Calculated properties

V_O in a-In-Ga-Zn-O (In:Ga:Zn = 3:1:1) (realization no. 7 of the 168-atom cell) was studied in HSE06 (relaxed in HSE06) (remark: a learned potential made the glass; not checked against measurements; the RPA puts such levels lower in energy), where its thermodynamic (+2/0) level measured downwards from the conduction band minimum, with the site optimized separately for each charge state equals -0.47 eV.

Within HSE, the Cl_O defect in amorphous InGaZnO4 with a low mass density of 4.75 g cm⁻³ (at the oxygen position bound to zinc at 1.95, 2.00 and 2.05 Å and to indium at 2.06 Å before defect formation) (remark: a learned potential made the glass; not checked against measurements; one site in one model; one of its charges may have a lower form; includes a lasting rearrangement of the glass) is found to have a (+1/-1) charge transition level below the CBM of -0.26 eV.

the N dopant at the O site of amorphous Ga-Zn-O with cation ratio Ga:Zn = 5:1 (mean of the values at the individual sites) was studied in r²SCAN (remark: a learned potential made the glass; not checked against measurements, and a related check on crystals missed; the RPA puts such levels lower in energy), where its (+1/-1) charge transition level below the CBM equals 1.32 eV.

Within HSE, F on O's site in amorphous Ga-Zn oxide (Ga:Zn = 2:1) (at an O site originally bonded to Ga at 1.83 Å, Ga at 1.84 Å, Zn at 2.02 Å) (remark: a learned potential made the glass; not checked against measurements; one site in one model) is found to have a (+1/-1) charge transition level below the CBM of -0.56 eV.

O interstitial in an amorphous In-Zn mixed oxide (In:Zn = 2:1 by moles of metal) (site where it relaxes to a peroxide ion in the 0 charge state, with one O coordinated to In at 2.11 and 2.23 Å and the other to Zn at 1.97 Å and In at 2.20 Å) was studied in HISS (remark: a learned potential made the glass; not checked against measurements, and a related check on crystals missed; one site in one model; includes a lasting rearrangement of the glass), where its (0/-2) charge transition level below the CBM equals 1.12 eV and its (0/-2) charge transition level above the VBM equals 1.73 eV.

H interstitial in an amorphous In-Hf mixed oxide (In:Hf = 5:1 by moles of metal) (realization no. 1 of the 155-atom cell) was studied in HISS (remark: a learned potential made the glass; not checked against measurements), where its (+1/-1) CTL below the CBM (minimum-energy site for each charge, hydridic H only at -1) equals -0.71 eV and its thermodynamic (+1/-1) level measured downwards from the conduction band minimum, with the site optimized separately for each charge state equals -0.40 eV.

H at an interstitial site in amorphous In-Hf-Zn oxide (In:Hf:Zn = 3:1:2 at. ratio) (realization no. 1 of the 145-atom cell) was studied in HSE (remark: a learned potential made the glass; not checked against measurements; the RPA puts such levels lower in energy), where its (+1/-1) CTL below the CBM (minimum-energy site for each charge, hydridic H only at -1) equals -0.46 eV and its thermodynamic (+1/-1) level measured downwards from the conduction band minimum, with the site optimized separately for each charge state equals -0.07 eV.

In on Mo's site in 3R-MoS2 [R3m] was studied in DD-RSH-CAM (remark: this method missed its lab check), where its (-1/-2) charge transition level below the CBM equals 0.50 eV.